Calculated properties

[harmonic transition-state theory on r2SCAN+rVV10//rev-vdW-DF2] reaction Ir(MeCp)(chd)* → Ir(cyclo[CH2CHCHCHCHCH])(MeCp)* + H* on Ir(211) precovered with 7.7 O per nm², 1.82 nm² cell, chd: 1,3-cyclohexadiene (remark: the same calculation in rev-vdW-DF2 missed its lab check on clean surfaces' barriers; an adsorbate's ring lies on the surface, and has nearly left its metal; an adsorbed state may be short-lived; the barrier may be far too high, as the path may not begin at the reactant's lowest pose; may be too fast, as any rise to the separated fragments isn't counted): log10 of the forward rate constant in s⁻¹ (200 °C) = 5.3, log10 of the forward rate constant in s⁻¹ (300 °C) = 6.4, log10 of the forward rate constant in s⁻¹ (400 °C) = 7.2